Simulation summary

With PET-OMAD-S (machine-learned potential), we obtain for Ta4Ge3C in Pm, #6 a minimum optical phonon frequency ω_min at the Γ point (imaginary modes negative) of -141.1 cm⁻¹.
Calculations on a sheet of TaS2 (-1.5% biaxial strain in its plane) with DFT-PBEsol yield a minimum optical phonon frequency ω_min at the Γ point (imaginary modes negative) of 232.5 cm⁻¹.
Calculations on YAl3O6 in C2/m, #12 with SevenNet-l3i5 (machine-learned potential) yield a minimum optical phonon frequency ω_min at the Γ point (imaginary modes negative) of 124.0 cm⁻¹.
With MEAM (force field), we obtain for FeCo4Ni3 in P-4m2, #115 a minimum optical phonon frequency ω_min at the Γ point (imaginary modes negative) of 148.9 cm⁻¹.
Calculations on Li3NbS4 in P-43m, #215 with DFT-PBE yield a minimum optical phonon frequency ω_min at the Γ point (imaginary modes negative) of 104.2 cm⁻¹.
Calculations on wurtzite GaSb in P63mc, #186 with WC yield a minimum optical phonon frequency ω_min at the Γ point (imaginary modes negative) of 37.23 cm⁻¹.
Calculations on ordered Sc0.25Al0.75N in P3m1, #156 with SevenNet-l3i5+D3(BJ) (machine-learned potential) yield a minimum optical phonon frequency ω_min at the Γ point (imaginary modes negative) of 113.0 cm⁻¹.
Calculations on akimotoite (MgSiO3) (+3% biaxial strain in the (0001) plane) with DFT-r2SCAN yield a minimum optical phonon frequency ω_min at the Γ point (imaginary modes negative) of 273.5 cm⁻¹.
Calculations on a two-dimensional structure of ordered AlSe0.5S0.5 with DFT-r2SCAN yield a minimum optical phonon frequency ω_min at the Γ point (imaginary modes negative) of 76.79 cm⁻¹.
Calculations on HgCl2 in R-3m with vdW-DF-C09 yield a minimum optical phonon frequency ω_min at the Γ point (imaginary modes negative) of 104.7 cm⁻¹.
With DFT-PBEsol, we obtain for tetragonal BaTiO3 (-2.4% uniaxial strain along [110]) a minimum optical phonon frequency ω_min at the Γ point (imaginary modes negative) of 85.62 cm⁻¹, a direction-averaged optical dielectric constant of 6.062 and an orientationally averaged refractive index in the long-wavelength limit of 2.462. As measured, unstrained BaTiO3 (P4mm) has an electronic permittivity of 5.4 and a refractive index of 2.4 (average index).
Calculations on TaAl12 in Im-3, #204 with MACE-MPA-0 (machine-learned potential) yield a minimum optical phonon frequency ω_min at the Γ point (imaginary modes negative) of 126.1 cm⁻¹.
With PBE+D3(BJ), we obtain for ordered Hf0.5Zr0.5Se2 in P-3m1, #164 (-1% biaxial strain in the (0001) plane) a minimum optical phonon frequency ω_min at the Γ point (imaginary modes negative) of 27.06 cm⁻¹.
With PET-OMat-S (machine-learned potential), we obtain for W3NbGeSi7 in Cm, #8 a minimum optical phonon frequency ω_min at the Γ point (imaginary modes negative) of 98.10 cm⁻¹.
With GFN1-xTB (tight binding), we obtain for zinc-blende BP in F-43m (-1% uniaxial strain along [110]) a minimum optical phonon frequency ω_min at the Γ point (imaginary modes negative) of 784.0 cm⁻¹.
Calculations on hcp Ru (+0.5% biaxial strain in the (0001) plane) with PET-OMat-S (machine-learned potential) yield a minimum optical phonon frequency ω_min at the Γ point (imaginary modes negative) of 189.9 cm⁻¹.